When O₆Ta₂Ti in No. 8 is calculated with hybrid DFT (HSE06), the calculated E_gap is 0.91 eV.

We ran r2SCANh on C₁₈H₁₀Cl₂O₂Se₂ in No. 2 and found that its calculated E_gap is 1.82 eV.

We ran r2SCAN+D3(BJ) on Ge₄HfV₆Zr in No. 38 (+2.4% (001) biaxial strain) and found that its calculated E_gap is 0.00 eV.

We ran rSCAN on BInPSb in No. 156 (uniaxial strain ε = -2.4% along [11̄00]) (remark: doubtful: the gap is so narrow that the bands may be crossed or inverted) and found that its calculated E_gap is 0.14 eV.

We ran DFT (r2SCAN) on orthorhombic caesium lead bromide in No. 62 and found that its calculated E_gap is 3.28 eV.

When Nb2Ta2S7Te in Pm (on the lattice of Nb2Re2S7Te) is calculated with HSE06+D3(BJ), the calculated E_gap is 0.00 eV.

We ran r2SCAN+rVV10 on N₄Ti₃V₂ in No. 12 (at p = 4 GPa) and found that its calculated E_gap is 0.00 eV.

We ran SOGGA11 on C₅Si₂Ti₂V in No. 156 (with the lattice vectors of NbTi₂Si₂C₅) and found that its calculated E_gap is 0.00 eV.